In$_2$GaAlO$_6$ [Cm] / GGA-PBEsol / mean electron mass 0.21 m_e
ScAl5N6 [P31m] / DFT-LDA / mean electron mass 0.96 m_e
WMoSe$_2$Te$_2$ [Cm] / GLLB-SC / mean electron mass 0.52 m_e
GeP [C2/m], sheet, 2 layers / PBE+D3(BJ) / mean electron mass 0.33 m_e
MnP$_2$SnS$_6$ [C2], 2D sheet, 1 layer thick / rev-vdW-DF2 / mean electron mass 5.63 m_e
ScHO$_2$ [Cmc2$_1$], 2D sheet, 2-layer-thick film / rev-vdW-DF2 / mean electron mass 0.92 m_e
Cd$_2$Zn$_2$SiGeS$_8$ [C2/m] / r²SCAN / mean electron mass 0.32 m_e
HfPb$_2$Si$_3$N$_8$ [C2] / GGA-PBE (remark: doubtful: the gap is so narrow that the bands may be inverted) / mean electron mass 0.19 m_e
ZnInAlO$_4$ [Imma] / DFT-LDA / mean electron mass 0.26 m_e
δ-GaSe [P63mc], sheet, 3 layers / rev-vdW-DF2 / mean electron mass 0.13 m_e
CdIn$_2$SeS$_3$ [P1] / GGA-PBEsol / mean electron mass 0.15 m_e
Al4In2As5P [Cm] / GGA-PBEsol / mean electron mass 0.07 m_e
Li$_4$Cd$_2$SiGeO$_8$ [C2] / PBE+D3 / mean electron mass 0.44 m_e
ScIn$_3$O$_6$ [R3] / GGA-PBEsol / mean electron mass 0.25 m_e
ordered Mg$_{0.5}$Zn$_{0.5}$Cl$_2$ [C2/m], 2D sheet, 2-layer-thick film / DFT-LDA / mean electron mass 0.42 m_e
W$_3$MoSe$_5$STe$_2$ [Pm] / r2SCAN+D3(BJ) / mean electron mass 0.70 m_e
ordered W$_{0.5}$Mo$_{0.5}$S$_2$ [Pmmn] / r2SCAN+D3(BJ) (remark: doubtful) / mean electron mass 0.69 m_e
ICl3F12 [Cm] / rev-vdW-DF2 (remark: doubtful) / mean electron mass 4.29 m_e
CdPSe$_3$ [R$\bar{3}$] / DFT-LDA / mean electron mass 0.16 m_e
ScGe$_2$SbS$_5$ [P3m1], 2D sheet, 1 layer thick / rev-vdW-DF2 / mean electron mass 1.11 m_e
InGaSSe [R3m] / PBE+D3(BJ) / mean electron mass 0.13 m_e
In2GaB3N3P3 [P31m] / r²SCAN / mean electron mass 0.20 m_e
Mg$_4$Al$_3$InP$_4$O$_{20}$ [P1] / GGA-PBEsol (remark: doubtful: the cell isn't fully relaxed) / mean electron mass 0.63 m_e
Sc$_4$Sb$_3$AsSe$_8$Te$_4$ [R3m] / PBE+D3(BJ) / mean electron mass 0.44 m_e
SnGe$_2$SeTe$_2$ [P3m1] / GGA-PBE / mean electron mass 0.31 m_e
BaCaHfZrO$_6$ [I$\bar{4}$] / r²SCAN / mean electron mass 0.91 m_e
AlTaO4 [Cmmm] / mBJ / mean electron mass 1.07 m_e
orthorhombic germanium(II) sulfide [Pnma], 2D sheet, 1 layer thick / rev-vdW-DF2 (remark: doubtful) / mean electron mass 0.78 m_e
Y$_2$Sc$_3$InN$_6$ [Cm] / DFT-LDA / mean electron mass 0.33 m_e
Ge$_3$ZnO$_4$ [Pmm2] / rVV10 / mean electron mass 0.80 m_e
PbHgTe2 [R3m], sheet, 3 layers / PW91 (remark: doubtful: the gap is so narrow that the bands may be inverted) / mean electron mass 0.06 m_e
K$_5$Ca$_2$P$_3$ [I4/mmm] / GGA-PBE / mean electron mass 0.20 m_e